Simulation summary

## solid C2H4Cl6Ge2 (SMILES [Cl][Ge]([Cl])([Cl])[CH2][CH2][Ge]([Cl])([Cl])[Cl]), molecular crystal, space group P21/c, 2 formula units per primitive cell, hypothetical packing copied from the Si analogue
rev-vdW-DF2 results
remark: this method missed its lab check on differences between like compounds; melting and decomposition are ignored; this functional's sublimation energies depend on the pseudopotentials
log10 VP (Pa, 0 °C): -0.8
log10 VP (Pa, 25 °C): 0.6
log10 VP (Pa, 50 °C): 1.8
log10 VP (Pa, 100 °C): 3.6
solid–vapour equilibrium temperature at 1 Torr: 332 K

## solid Ru(acac)3, molecular crystal, space group P21/c, 4 formula units per primitive cell, an ordered model of a disordered crystal
rev-vdW-DF2 results
remark: this method missed its lab check on differences between like compounds; melting and decomposition are ignored; this method overstates metal-organics' vapor pressures, on average over tenfold; the crystal's vibrations may need more k-points; this functional's sublimation energies depend on the pseudopotentials
log10 VP (Pa, 25 °C): -5.5
log10 VP (Pa, 100 °C): -0.6
log10 VP (Pa, 150 °C): 1.7
log10 VP (Pa, 200 °C): 3.5
solid–vapour equilibrium temperature at 1 Torr: 434 K

## solid C4H11ClSi (SMILES C[Si](C)(C)CCl), molecular crystal, space group Pna21, 4 formula units per primitive cell
rev-vdW-DF2 results
remark: this method missed its lab check on differences between like compounds; melting and decomposition are ignored; this functional's sublimation energies depend on the pseudopotentials
log10 VP (Pa, -75 °C): -0.4
log10 VP (Pa, -25 °C): 2.6
log10 VP (Pa, 25 °C): 4.6
solid–vapour equilibrium temperature at 1 Torr: 239 K

## solid Al(C4H14BN2)2H (C4H14BN2 has SMILES CN(C)[BH2-]N(C)C), molecular crystal, space group Pnn2, 2 formula units per primitive cell, an ordered model of a disordered crystal
PBE0-D4//rev-vdW-DF2 results
remark: the same calculation in rev-vdW-DF2 missed its lab check on differences between like compounds; melting and decomposition are ignored; this method overstates metal-organics' vapor pressures, on average over tenfold
log10 VP (Pa, 25 °C): -0.5
log10 VP (Pa, 100 °C): 2.6
log10 VP (Pa, 150 °C): 4.1
log10 VP (Pa, 200 °C): 5.2
solid–vapour equilibrium temperature at 1 Torr: 359 K

## solid CH8BN (SMILES [BH3-][NH2+]C), crystal of discrete molecules packed in Pnma, primitive cell of 4 f.u.
PBE0-D4//rev-vdW-DF2 results
remark: the same calculation in rev-vdW-DF2 missed its lab check on differences between like compounds; melting and decomposition are ignored
log10 VP (Pa, 25 °C): -0.2
log10 VP (Pa, 50 °C): 1.0
log10 VP (Pa, 100 °C): 2.7
log10 VP (Pa, 150 °C): 4.0
solid–vapour equilibrium temperature at 1 Torr: 355 K

## solid In(Me)3, P42/n molecular crystal with 8 formula units in the primitive unit cell
r2SCAN+rVV10//rev-vdW-DF2 results
remark: the same calculation in rev-vdW-DF2 missed its lab check on differences between like compounds; melting and decomposition are ignored; the crystal has an imaginary mode; a very soft mode may overstate the entropy and pressure
log10 VP (Pa, -75 °C): -4.6
log10 VP (Pa, -25 °C): -0.7
log10 VP (Pa, 25 °C): 1.8
solid–vapour equilibrium temperature at 1 Torr: 305 K

## solid Al(C3H9As)Br3 (C3H9As has SMILES C[As](C)C), hypothetical molecular crystal isostructural with its gallium counterpart, space group P21/m, 2 formula units per primitive cell
rev-vdW-DF2 results
remark: this method missed its lab check on differences between like compounds; melting and decomposition are ignored; this method overstates metal-organics' vapor pressures, on average over tenfold; this functional's sublimation energies depend on the pseudopotentials
log10 VP (Pa, 25 °C): -2.3
log10 VP (Pa, 75 °C): 0.3
log10 VP (Pa, 125 °C): 2.2
log10 VP (Pa, 175 °C): 3.7
solid–vapour equilibrium temperature at 1 Torr: 396 K

## solid Ru(C5H4Me)(CO)2I, P-1 molecular crystal with 2 formula units in the primitive unit cell
rev-vdW-DF2 results
remark: this method missed its lab check on differences between like compounds; melting and decomposition are ignored; this method overstates metal-organics' vapor pressures, on average over tenfold; this functional's sublimation energies depend on the pseudopotentials
log10 VP (Pa, 25 °C): -1.6
log10 VP (Pa, 50 °C): -0.2
log10 VP (Pa, 100 °C): 1.9
log10 VP (Pa, 150 °C): 3.5
solid–vapour equilibrium temperature at 1 Torr: 379 K

## solid-phase ZrBr<sub>4</sub>, molecular crystal, space group Pa-3, 8 formula units per primitive cell, hypothetical packing copied from the Ti analogue
PBE0-D4//rev-vdW-DF2 results
remark: the same calculation in rev-vdW-DF2 missed its lab check on differences between like compounds; melting and decomposition are ignored; may be wrong, to judge by measurements; the real compound may be bridged, and far less volatile
log10 VP (Pa, -50 °C): -2.2
log10 VP (Pa, 0 °C): 0.7
log10 VP (Pa, 25 °C): 1.7
log10 VP (Pa, 50 °C): 2.6
solid–vapour equilibrium temperature at 1 Torr: 309 K

## solid Si2H6S (SMILES [SiH3]S[SiH3]), molecular crystal, space group Pbcn, 8 formula units per primitive cell
r2SCAN+rVV10//rev-vdW-DF2 results
remark: the same calculation in rev-vdW-DF2 missed its lab check on differences between like compounds; melting and decomposition are ignored
log10 VP (Pa, -100 °C): 0.1
log10 VP (Pa, -50 °C): 3.4
log10 VP (Pa, 0 °C): 5.4
log10 VP (Pa, 25 °C): 6.2
solid–vapour equilibrium temperature at 1 Torr: 201 K

## solid In2(C7H17N2O)2(Me)4 (C7H17N2O has SMILES CN(C)CC([O-])CN(C)C), molecular crystal, space group P-1, 1 formula unit per primitive cell, an ordered model of a disordered crystal
PBE0-D4//rev-vdW-DF2 results
remark: the same calculation in rev-vdW-DF2 missed its lab check on differences between like compounds; melting and decomposition are ignored; this method overstates metal-organics' vapor pressures, on average over tenfold; a very soft mode may overstate the entropy and pressure
log10 VP (Pa, 25 °C): -2.8
log10 VP (Pa, 150 °C): 3.1
log10 VP (Pa, 200 °C): 4.6
log10 VP (Pa, 250 °C): 5.8
solid–vapour equilibrium temperature at 1 Torr: 394 K

## solid-phase Nb<sub>2</sub>I<sub>10</sub>, crystal of discrete molecules packed in P-1, 1 f.u. in the primitive cell
r2SCAN-D4//rev-vdW-DF2 results
remark: the same calculation in rev-vdW-DF2 missed its lab check on differences between like compounds; melting and decomposition are ignored; the crystal's vibrations may need more k-points
log10 VP (Pa, 25 °C): -2.0
log10 VP (Pa, 225 °C): 4.9
log10 VP (Pa, 275 °C): 5.8
log10 VP (Pa, 325 °C): 6.6
solid–vapour equilibrium temperature at 1 Torr: 391 K